Computed values

- Zr3CuAl3Si2 in P-62m, (10-10) surface, 17.4 Å film: DFT-PBEsol WF 3.65 eV
- RbTlIn2I4 (rubidium thallium indium iodide) in P2/m, Hg dopant on a Tl site, 1 in every 4 substituted: hybrid DFT (HSE06) (remark: doubtful: it includes the strain energy of another functional's geometry) substitution energy E_sub 1.71 eV
- BaFe2Se4 (barium iron selenide) in I4/m, (1 0 1) facet, slab thickness = 4.3 Å: vdW-DF-cx (remark: not the ground state; doubtful) electronic density of states near the Fermi level (within about 0.2 eV) 0.985 states/eV per atom
- PtPd14Bi in Amm2, neutral Pd vacancy (site 2 of 7), 32-atom cell: DFT (r2SCAN) average displacement of first-nearest-neighbor atoms away from the defect site -0.045 angstrom, largest host-atom relaxation distance 0.072 angstrom
- intermetallic WPt5 in R32, neutral W on the Pt site (next to 9 Pt and 3 W), simulation box of 24 atoms: SG4 electronic density of states near the Fermi level (within about 0.4 eV) 0.906 states/eV per atom
- intermetallic Nb5W3(1 1 0) in P4/mmm, slab thickness = 9.1 Å: DFT (r2SCAN) E_surf 2.66 J/m²
- ordered GeS0.5Te0.5(1 0 0) in P21/m, slab thickness = 5.8 Å: LAK (remark: doubtful: the cell's symmetry or starting geometry may have kept it from a lower structure) VBM depth below vacuum 4.23 eV
- CsYbI3 (cesium ytterbium iodide) in Pnma, (1 0 0) facet, slab thickness = 8.6 Å: hybrid DFT (HSE06) (remark: 4f levels left out) calculated minimum vertical band gap 4.613 eV
- Pt3Au2Cu4 in C2/m, (100) surface, 8.0 Å film: hybrid DFT (HSE06) (remark: doubtful: it includes the strain energy of another functional's geometry) E_surf 1.58 J/m²
- VMo2TaS8 (vanadium molybdenum tantalum sulfide) in Pmm2, Cr dopant on a Mo site (site 2 of 2), 1 in every 4 substituted: OFR2 spin polarization ratio near the Fermi energy -19.18 %, net spin magnetisation per cell 2.211 μB, largest single-site spin moment (m_max) 1.650 μB
- In3BAs2Sb2 in P1, Ge dopant on an In site (site 1 of 3), 1 in every 12 substituted: hybrid DFT (HSE06) (remark: doubtful: it includes the strain energy of another functional's geometry) substitution energy E_sub 1.37 eV
- L12 Ni3Ge(3 1 1), slab thickness = 6.4 Å: BEEF-vdW electronic density of states near the Fermi level (within about 0.2 eV) 1.079 states/eV per atom